rev-vdW-DF2 gives I(ads) as an atomic adsorbate on Al-terminated Al3Ta(110) a smallest bond length between I of the adsorbate and Al of the surface of 2.81 angstrom. ωB97M-V/SMD//B3LYP-D4 gives TS3 for B–N cleavage by HF in the SiBN cluster model B(OH)2-NHSiH3 in aqueous solution (3 further explicit waters, etchant at 1 mol/L, associative path; at this point: B-N breaks) a Wiberg bond index of the B–N bond to the leaving group of 0.18, an IAO charge on the central B atom of 0.99 e and a q_IAO(leaving N) of -0.97 e. optB88-vdW//rev-vdW-DF2 predicts that NH2NH adsorbed on Rh(111) precovered with 6.0 Cl per nm² (1.01 nm² cell) (remark: the same calculation in rev-vdW-DF2 missed its lab check on clean surfaces) has a formation energy relative to NH3(g) and H2(g) of 0.65 eV and a ΔE_ads relative to the clean surface (positive = weaker adsorption) of 0.18 eV. HSE06 band edges on the r²SCAN+rVV10 line-up gives a zero-bias junction of w-GaN(0001) with N-terminated NbN(111) on both sides (8 cation planes thick, rock-salt NbN strained to fit the film, abrupt single-domain model) (remark: this method missed its lab check; in GaN, electron barriers came out too high and hole barriers too low) an electron injection barrier at the electrode from which the polarization points away of 1.90 eV, an electron Schottky barrier height with polarization pointing toward the interface of 1.46 eV, a φ_Bp at the interface where P points from the electrode into the film of 1.37 eV and a hole Schottky barrier height with polarization pointing toward the interface of 1.81 eV. ωB97M-V/SMD//B3LYP-D4 gives NH2O⁻-mediated Si–O bond scission in the SiO2 model cluster Si(OH)F2-OSiH3 in water (3 further explicit waters, etchant at 1 mol/L, associative path) (remark: this method missed its lab check) a product-complex free energy at 25 °C, referenced to the free reactants of -39.8 kJ mol⁻¹. HSE06 on r²SCAN geometries gives substitutional Ga on the As site at the As-core 30° Shockley partial in gallium monoarsenide (GaAs) (F-43m) (Burgers vector 1/6⟨112⟩, line along ⟨110⟩, glide plane (111), core structure: glide set, with its core atoms paired along the line, one defect per 16.0 Å of line) (remark: the same calculation in r2SCAN missed its lab check in Si; includes the potential of a charged line, which depends on the cell) a segregation energy to the dislocation for charge state -1, sign chosen so that positive means attraction of 1.26 eV and a segregation energy to the dislocation for charge state -2, sign chosen so that positive means attraction of 1.27 eV. BEEF-vdW on rev-vdW-DF2 geometries predicts that an ordered monolayer of the phosphonic acid C11H26NO3P (R-PO(OH)2 → RPO3H* + H*, R = 11-aminoundecyl, H* on a surface anion) on bare monoclinic HfO2(-111) (2.29 molecules per nm², 1 per cell) (remark: not checked against measurements; protons moved, so the layer isn't quite the equation's product) has a reaction energy per molecule relative to the uncoated surface and gas-phase molecules (negative = favorable) of -3.69 eV. TASK on r²SCAN+rVV10 geometries predicts that a shorted capacitor of tetragonal (P4mm) BaTiO3 (001) between SrO-ended SrRuO3(001) electrodes (9 cation planes thick, ending in TiO2, cubic perovskite SrRuO3 strained to fit the film, abrupt single-domain model, polarity named as it started) (remark: the same calculation in HSE06 missed its lab check; the film is so thin that its interfaces distort its middle; the film lost most of its polarization as it relaxed) has an electron injection barrier at the electrode from which the polarization points away of 0.95 eV, an electron Schottky barrier height with polarization pointing toward the interface of 0.86 eV, a φ_Bp at the interface where P points from the electrode into the film of 1.62 eV and a hole Schottky barrier height with polarization pointing toward the interface of 1.71 eV. r²SCAN+rVV10 predicts that an F atom (bonded to Si, and to Ru of the surface) of intact adsorbed SiF4 on clean (110) surface of RuAl (coverage 1.00 per nm²) (remark: partly dissociated, with a bond stretched by over 18%; at best metastable, as a reacted form is lower) has a F-Si bond distance of 1.65 angstrom, a fluorine–ruthenium bond distance to the surface of 2.36 angstrom and a height relative to the topmost heavy atom of the surface before adsorption of 2.3 angstrom. HSE06+rVV10 on r²SCAN+rVV10 geometries predicts that 1T-PtSe2 monolayer, free-standing, with adjacent upper-face and lower-face Se vacancies at minimum separation and one Mn atom (remark: the same calculation in r2SCAN+rVV10 missed its lab check) has a transition-state energy for penetration relative to the free atom of -3.09 eV and a relative energy of the pass-through transition state (zero: adatom on pristine sheet) of -1.33 eV. B2GP-PLYP-D3(BJ)//ωB97X-D3(BJ) predicts that the gas-phase ion-pair formation e⁻ + MoCl5(SMe2) → MoCl5⁻ + Me2S⁺ + e⁻ (remark: not checked against measurements) has a thermochemical threshold E_th(0 K) of 5.53 eV. HSE06 + Boltzmann transport with a constant mean free path gives orthorhombic tungsten diphosphide (r2SCAN structure, axes a < c < b) (remark: not checked against measurements) a transverse ordinary magnetoresistance Δρ/ρ_0 (three-axis mean, B × mean free path = 100 T·nm) of 0.64 %, a transverse ordinary magnetoresistance Δρ/ρ_0 (three-axis mean, B × mean free path = 1000 T·nm) of 35 %, an orbital LMR at B × MFP = 100 T nm (mean of three axes) of 0.11 % and an orbital LMR at B × MFP = 1000 T nm (mean of three axes) of 5.5 %. transition-state theory on rev-vdW-DF2//r²SCAN+rVV10 (no better than guessing on published processes) gives the initial uptake of (1,3-cyclohexadiene)(p-cymene)ruthenium with no inhibitor on bare Ru(0001) surface relative to the β-Si3N4(0001) surface with OH and NH densities of 6.0 and 6.0 nm⁻² (precursor at 10 Pa) (remark: this method missed its lab check on sticking probabilities; first steps on ideal surfaces, not a film's selectivity; the limits are for a further step that takes 1 s or no time; the slab has a lower form; this approach missed its lab check on selectivity; uptake on Ru(0001) may be too high; uptake on hydroxylated Si3N4 may be too low) a lower bound on log10 of the Ru(0001):hydroxylated Si3N4 uptake-rate ratio at 150 °C of 15.0, a lower bound on log10 of the Ru(0001):hydroxylated Si3N4 uptake-rate ratio at 250 °C of 13.2, a lower bound on log10 of the Ru(0001):hydroxylated Si3N4 uptake-rate ratio at 350 °C of 11.9, an upper limit of log10 of the uptake rate on Ru(0001) over that on hydroxylated Si3N4 at 150 °C of 19.1, an upper limit of log10 of the uptake rate on Ru(0001) over that on hydroxylated Si3N4 at 250 °C of 19.4 and an upper limit of log10 of the uptake rate on Ru(0001) over that on hydroxylated Si3N4 at 350 °C of 19.5. r²SCAN+rVV10//rev-vdW-DF2 predicts that the dissociation of adsorbed CH3N(C)CH2CNCH2 into adsorbed CH3N(C)CH2CNCH and H on Co(0001) (remark: not checked against measurements; its magnetic state may differ from rev-vdW-DF2's) has a reaction energy relative to isolated adsorbed species, without coadsorbate interactions of -0.16 eV. r²SCAN on r²SCAN+rVV10 geometries predicts that a C atom (in C3H5O; bonded to 3 H and C) of reacted EtCOOH (split into C3H5O (on Ni and Si) and OH (on Si)) on bare NiSi(010), in the setting Pnma, whose b is the shortest axis (coverage 0.89 per nm²) (remark: the thin slab distorts; the surface is metastable, as it has a lower form; other products may be lower) has a Bader charge on C in the ground state of 0.02 e, an atoms-in-molecules (AIM) charge on C with the core vacancy present and its charge counted of -1.10 e and a number of electrons gained by the adsorbate on core-hole formation from Bader analysis, which overestimates the charge transfer of 0.52. r²SCAN+rVV10 predicts that a tetragonal BaTiO3(001) film (space group P4mm) between two short-circuited SrO-terminated SrMoO3(001) electrodes (17 cation planes thick, ending in TiO2, cubic perovskite SrMoO3 strained to fit the film, abrupt single-domain model) (remark: the same calculation in HSE06 missed its lab check; carriers spilled into the film in r2SCAN+rVV10, so barriers and fields reflect a pinned band edge, not the interface) has an electron injection barrier at the electrode from which the polarization points away of 0.16 eV, an electron Schottky barrier height with polarization pointing toward the interface of -0.31 eV, a φ_Bp at the interface where P points from the electrode into the film of 2.04 eV and a hole Schottky barrier height with polarization pointing toward the interface of 2.52 eV. ωB97M-V//ωB97X-D3(BJ) predicts that gaseous SnF (name: tin monofluoride) has a Sn 5p character of the excess-electron orbital in the relaxed anion of 95 % and a root-mean-square radius of the excess electron's orbital at the optimized anion geometry of 2.2 angstrom. r²SCAN on HSE06 geometries predicts that Y_i in diamond cubic elemental silicon (charge 0, spin 3/2, about Td symmetry, nucleus: Si with 4 Si at 2.35 Å, 9.73 Å from the atom with the most spin, mean of 12 alike) (remark: the ground state is unsure; probably depends on the cell's size; the isotropic part lacks core polarization) has an isotropic ²⁹Si hyperfine parameter A_iso of -3.86 MHz and an anisotropic ²⁹Si hyperfine constant b (A∥ = a + 2b) of -0.07 MHz. LAK ΔSCF on r²SCAN geometries predicts that an O atom (neighbours Ga at 1.87 Å (which has 5 O), Ga at 1.87 Å (4 O), Ga at 1.96 Å (5 O)) in low-density amorphous InGaZnO4 (4.75 g/cm³) (defect-free, quenched sample 7) (remark: not checked against measurements; a learned potential made the glass) has an O 1s XPS binding energy shift vs. the mean over O atoms in the defect-free film of 0.54 eV. r²SCAN-D4//ωB97X-D3(BJ) gives the gas-phase dissociative ionization e⁻ + V(O)Me3 → VMe3⁺ (rearranged) + O + 2 e⁻ (remark: not checked against measurements) a thermochemical threshold E_th(0 K) of 13.86 eV. optB88-vdW//r²SCAN+rVV10 predicts that the reaction [C6H15O3Si]* + HfI4 → I* + [C6H15O3Si]HfI3* at a full inhibitor layer of trimethoxy(propyl)silane (bound by Si(nPr)(OMe)3 → SiC6H15O3* + ½ H2; 1.9 per nm²) on clean (0001) surface of ruthenium (1.57 nm² cell) (remark: not checked against measurements; the top may be a constrained point on the way into the layer) has an apparent barrier (transition state vs. separated reactants) of -0.72 eV. transition-state theory on r²SCAN+rVV10 predicts that the reaction O-[C4H12NSi]* + MoOF4 → O-MoOF3* + [C4H12NSi]F at a full inhibitor layer of bis(dimethylamino)dimethylsilane (bound by SiMe2(NMe2)2 + H* → SiC4H12N* + C2H7N; 2.1 per nm²), less one molecule per cell, on amorphous SiO2 with 4.1 OH/nm² (1.45 nm² cell, gas at 10 Pa) (remark: not checked against measurements; an unconfirmed saddle; one patch of a glass that a learned potential made; the reference layer relaxed to a lower form; the slab has a lower form; with estimated vibrations) has a lg(r_net / s⁻¹) per site, competing pathways excluded, T = 250 °C of -5.3, a lg(r_net / s⁻¹) per site, competing pathways excluded, T = 400 °C of -4.3 and a lg(r_net / s⁻¹) per site, competing pathways excluded, T = 550 °C of -3.6. HISS gives N on Si's site in β-Si3N4 (P63/m) (net spin 1 μB at charge 0 and 0 μB at charge -1, in a metastable form at charge 0) a mass-weighted atomic displacement between the relaxed 0 and -1 charge states of 1.00 amu^½ Å and a maximum ionic displacement between the 0 and -1 charge states of 0.11 angstrom. ωB97M-V//ωB97X-D3(BJ) gives gaseous SiClBr2I (name: dibromochloroiodosilane) a Si 3s character of the excess-electron orbital in the relaxed anion of 29 %, an I 5p character of the excess-electron orbital in the relaxed anion of 27 %, a Br 4p character of the excess-electron orbital in the relaxed anion of 22 %, a Si 3p character of the excess-electron orbital in the relaxed anion of 14 % and a root-mean-square radius of the excess electron's orbital at the optimized anion geometry of 2.5 angstrom. optB88-vdW//r²SCAN+rVV10 predicts that the reaction Hf(NMe2)4 → Hf(NMe2)3* + NMe2* (Hf(NMe2)4 = tetrakis(dimethylamido)hafnium) at a full inhibitor layer of (dimethylamino)trimethylsilane (bound by SiMe3(NMe2) + H* → SiC3H9* + C2H7N; 2.7 per nm²), less one molecule per cell, on OH-terminated a-MoO3 (4.1 OH/nm²) as a model for molybdenum native oxide (1.46 nm² cell) (remark: not checked against measurements; from a constrained structure, not a true saddle; one patch of a glass that a learned potential made) has an apparent barrier (transition state vs. separated reactants) of -0.58 eV and an increase in TS energy caused by the inhibitor, relative to the uninhibited surface, each at its best site of 0.79 eV. r²SCAN+rVV10 predicts that the reaction Si-O + H2 → Si-H + H-O of one molecule with one Si-O bond in low-k organosilicate glass (SiCOH) with a 2:3 CH3:Si ratio (Si27C18O45H54 supercell) (at one 1.64 Å bond picked as typical, with the attacked Si bonded to 3 O and 1 C, and the leaving O to 2 Si at an angle of 134° to the bond, with the molecule beside it, before it reacts) (remark: the glass is a bond-switching model) has a distance between the attacked Si and the leaving O of 1.64 angstrom, a distance between the attacked Si and the attacking H of the molecule of 4.00 angstrom, a H···H distance (attacking atom of the molecule to transferred atom) of 0.75 angstrom and a distance between the leaving O and the transferred H of 3.83 angstrom. r²SCAN+rVV10 gives a freestanding (010)-oriented antipolar Pbca ZrO2 thin film with a thickness of 6 cation layers (indexed on a 10.1 × 5.3 × 5.1 Å cell, with 2 × (O replaced by NH) on each face per 51 Å² cell) (remark: not checked against measurements; sensitive to the arrangement of H; the k-mesh can miss a band edge) a VBM depth below the mean vacuum level of the two faces of 6.46 eV, an electron affinity E_vac − E_C (avg. of both sides) of 3.09 eV and a calculated VBM–CBM gap (counting any surface states) of 3.37 eV. rev-vdW-DF2 gives the reaction Mo(C6H6)2* → Mo(cyclo[CCHCHCHCHCH])(C6H6)* + H* on Mo(110) precovered with 11.4 O per nm² (1.75 nm² cell) (remark: this method missed its lab check on clean surfaces' barriers; the layer rearranges into a higher form than its reference, and a lower one may exist; the layer has a lower arrangement that the search missed; the barrier may be too high, as the path starts above the reactants' lowest state) a reverse activation barrier from the separately adsorbed products of 2.69 eV. DFT-LDA gives rutile TiO2 with 2 Al for Ti and 1 O vacancy in 16 formula units (lowest arrangement found, (101) film strained 50% of the way to the lattice of RuO2, space group P1, the ideal rutile cell's axes, single domain at 0 K and fixed strain) (remark: the same calculation in r2SCAN+rVV10 missed its lab check; the rutile cell can't hold a distortion that may lower it; for one orientation of the dopants; the cell is polar, so this may be a frozen ferroelectric's response; undoped rutile TiO2 comes out much too soft) a directionally averaged static relative permittivity ε_r of 162, a static ε_r perpendicular to the film surface of 269, an a-axis static dielectric constant of 76.8, a static dielectric constant along b of 70.9 and a static dielectric tensor component ε_cc of 338. PBEsol on r²SCAN geometries gives Cu in solid solution in columbium (Nb) (Im-3m) (remark: the same calculation in r2SCAN missed its lab check on differences between solutes) an activation energy for vacancy-mediated diffusion at equilibrium, referenced to the most stable site of 3.62 eV. RPBE//r²SCAN+rVV10 gives a restructured bare (010)-oriented beta-Ga2O3 surface after exchanging 0.7 × 10¹⁴ O atoms/cm² for 2 Cl apiece (1.37 nm² cell) (remark: a rebuilt layer, which a real surface needn't reach) a vacuum-level shift ΔE_vac from the unmodified surface, with the slab-interior potential as reference of -0.71 eV. ωB97M-V/SMD//B3LYP-D4 predicts that the aqueous cleavage of the Si-N bond of Si(OH)2-NH in the ring Si(OH)2NH(SiH2NH)3 (a cluster model of silicon nitride) by water (3 further explicit waters, in pure water, associative path) (remark: this method missed its lab check) has a ΔE_elec of the reactant complex vs. separated reactants of -41.4 kJ mol⁻¹, an electronic energy of TS1 (Si–O bond formation) relative to the isolated reactants of -0.5 kJ mol⁻¹, an electronic energy ΔE of the first intermediate (an adduct) with the separated reactants as zero of -4.6 kJ mol⁻¹, an electronic energy change from the isolated reactants to transition state 2 (3 transfers of hydrogen) of 23.1 kJ mol⁻¹, an electronic energy of the second intermediate (adduct) relative to the isolated reactants of -26.6 kJ mol⁻¹ and an electronic energy of the third transition state (Si–N bond breaking) with respect to the separated reactants of -17.1 kJ mol⁻¹.